Computed values

Cl₆MgMn [No. 5] | r2SCAN+U+rVV10 | hole mass m_h along the layers: 3.8 m₀ | m*_DOS,h: 2.4 m₀ | effective density of states at the valence band edge at 300 K: 9.2e+19 per cm³ | separation of the two highest valence bands in the VBM spin channel: 0.06 eV | magnitude of the VBM offset between spin channels: 0.05 eV
F₆Hg₃MoTe₂ [No. 12] | r2SCAN+U+rVV10 | hole mass m_h along the layers: 3.9 m₀ | m*_DOS,h: 2.4 m₀ | effective density of states at the valence band edge at 300 K: 9.2e+19 per cm³ | separation of the two highest valence bands in the VBM spin channel: 0.08 eV | magnitude of the VBM offset between spin channels: 1.22 eV
Br₂ClCr [No. 12] | r2SCAN+U+rVV10 | hole mass m_h along the layers: 2.3 m₀ | m*_DOS,h: 2.1 m₀ | effective density of states at the valence band edge at 300 K: 7.7e+19 per cm³ | separation of the two highest valence bands in the VBM spin channel: 0.25 eV | magnitude of the VBM offset between spin channels: 0.17 eV
nickel(IV) fluoride [No. 12] | r2SCAN+U+rVV10 | hole mass m_h along the layers: 5.4 m₀ | m*_DOS,h: 13 m₀ | effective density of states at the valence band edge at 300 K: 1.1e+21 per cm³ | separation of the two highest valence bands in the VBM spin channel: 0.00 eV | magnitude of the VBM offset between spin channels: 0.00 eV
Cl₁₂Mn₅Sn [No. 12] | r2SCAN+U+rVV10 | hole mass m_h along the layers: 5.6 m₀ | m*_DOS,h: 7.2 m₀ | effective density of states at the valence band edge at 300 K: 4.8e+20 per cm³ | separation of the two highest valence bands in the VBM spin channel: 0.51 eV | magnitude of the VBM offset between spin channels: 0.08 eV
Ta2VF12 [P-1] | r2SCAN+U+rVV10 | hole mass m_h along the layers: 23 m₀ | m*_DOS,h: 15 m₀ | effective density of states at the valence band edge at 300 K: 1.5e+21 per cm³ | separation of the two highest valence bands in the VBM spin channel: 0.00 eV
CoF₄Sn [No. 5] | r2SCAN+U | hole mass m_h along the layers: 4.5 m₀ | m*_DOS,h: 5.8 m₀ | effective density of states at the valence band edge at 300 K: 3.5e+20 per cm³ | separation of the two highest valence bands in the VBM spin channel: 0.11 eV | magnitude of the VBM offset between spin channels: 0.02 eV
H₂I₂Mn [No. 12] | r2SCAN+U+rVV10 | hole mass m_h along the layers: 1.3 m₀ | m*_DOS,h: 3.7 m₀ | effective density of states at the valence band edge at 300 K: 1.8e+20 per cm³ | separation of the two highest valence bands in the VBM spin channel: 0.00 eV | magnitude of the VBM offset between spin channels: 0.52 eV
Ge2VI6 [C2/m] | r2SCAN+U+rVV10 | hole mass m_h along the layers: 1.3 m₀ | m*_DOS,h: 1.2 m₀ | effective density of states at the valence band edge at 300 K: 3.4e+19 per cm³ | separation of the two highest valence bands in the VBM spin channel: 0.35 eV | magnitude of the VBM offset between spin channels: 0.44 eV
GeV2I6 [C2/m] | r2SCAN+U+rVV10 | hole mass m_h along the layers: 1.6 m₀ | m*_DOS,h: 2.1 m₀ | effective density of states at the valence band edge at 300 K: 7.9e+19 per cm³ | separation of the two highest valence bands in the VBM spin channel: 0.40 eV | magnitude of the VBM offset between spin channels: 0.60 eV
Cl₁₂FeMg₅ [No. 12] | r2SCAN+U+rVV10 | hole mass m_h along the layers: 7.2 m₀ | m*_DOS,h: 5.4 m₀ | effective density of states at the valence band edge at 300 K: 3.1e+20 per cm³ | separation of the two highest valence bands in the VBM spin channel: 1.07 eV | magnitude of the VBM offset between spin channels: 0.71 eV
C₁₉H₁₂CoN₄O₄ [No. 9] | r2SCAN+rVV10 | hole mass m_h along the layers: 32 m₀ | m*_DOS,h: 11 m₀ | effective density of states at the valence band edge at 300 K: 8.6e+20 per cm³ | separation of the two highest valence bands in the VBM spin channel: 0.00 eV | magnitude of the VBM offset between spin channels: 0.09 eV
CrSbS3 [P21/m] | r2SCAN+rVV10 | hole mass m_h along the layers: 0.94 m₀ | m*_DOS,h: 0.81 m₀ | effective density of states at the valence band edge at 300 K: 1.8e+19 per cm³ | separation of the two highest valence bands in the VBM spin channel: 0.96 eV | magnitude of the VBM offset between spin channels: 0.08 eV
GeNaS₃V [No. 11] | r2SCAN+rVV10 | hole mass m_h along the layers: 0.98 m₀ | m*_DOS,h: 1.0 m₀ | effective density of states at the valence band edge at 300 K: 2.6e+19 per cm³ | separation of the two highest valence bands in the VBM spin channel: 0.39 eV | magnitude of the VBM offset between spin channels: 0.12 eV
C₁₀H₁₀CoN₄O₄ [No. 14] | r2SCAN+rVV10 | hole mass m_h along the layers: 23 m₀ | m*_DOS,h: 13 m₀ | effective density of states at the valence band edge at 300 K: 1.2e+21 per cm³ | separation of the two highest valence bands in the VBM spin channel: 0.00 eV | magnitude of the VBM offset between spin channels: 0.54 eV
F₂O₇Te₂V₂ [No. 2] | r2SCAN+U+rVV10 | hole mass m_h along the layers: 8.6 m₀ | m*_DOS,h: 9.8 m₀ | effective density of states at the valence band edge at 300 K: 7.7e+20 per cm³ | separation of the two highest valence bands in the VBM spin channel: 0.00 eV | magnitude of the VBM offset between spin channels: 1.36 eV
C2H14Mn2N2O10P2 [P1] | r2SCAN+U+rVV10 | hole mass m_h along the layers: 27 m₀ | m*_DOS,h: 14 m₀ | effective density of states at the valence band edge at 300 K: 1.3e+21 per cm³ | separation of the two highest valence bands in the VBM spin channel: 0.21 eV | magnitude of the VBM offset between spin channels: 0.03 eV
BiFe₂O₉Si₂ [No. 1] | r2SCAN+U+rVV10 | hole mass m_h along the layers: 6.5 m₀ | m*_DOS,h: 9.5 m₀ | effective density of states at the valence band edge at 300 K: 7.3e+20 per cm³ | separation of the two highest valence bands in the VBM spin channel: 0.41 eV | magnitude of the VBM offset between spin channels: 0.17 eV
C20H16Cu2N4O21V8 [P-1] | r2SCAN+rVV10 | hole mass m_h along the layers: 2.1 m₀ | m*_DOS,h: 2.6 m₀ | effective density of states at the valence band edge at 300 K: 1.1e+20 per cm³ | separation of the two highest valence bands in the VBM spin channel: 0.12 eV | magnitude of the VBM offset between spin channels: 1.40 eV
chromium(III) oxide chloride [No. 59] | r2SCAN+U+rVV10 | hole mass m_h along the layers: 0.95 m₀ | m*_DOS,h: 0.94 m₀ | effective density of states at the valence band edge at 300 K: 2.3e+19 per cm³ | separation of the two highest valence bands in the VBM spin channel: 0.45 eV | magnitude of the VBM offset between spin channels: 1.61 eV
Ge2MoF8 [P-1] | r2SCAN+U+rVV10 | hole mass m_h along the layers: 5.6 m₀ | m*_DOS,h: 5.6 m₀ | effective density of states at the valence band edge at 300 K: 3.3e+20 per cm³ | separation of the two highest valence bands in the VBM spin channel: 0.25 eV | magnitude of the VBM offset between spin channels: 0.68 eV
Gd(C₂O₄)Cl·3H₂O [No. 14] | r2SCAN+rVV10 | hole mass m_h along the layers: 25 m₀ | m*_DOS,h: 9.4 m₀ | effective density of states at the valence band edge at 300 K: 7.2e+20 per cm³ | separation of the two highest valence bands in the VBM spin channel: 0.00 eV | magnitude of the VBM offset between spin channels: 0.01 eV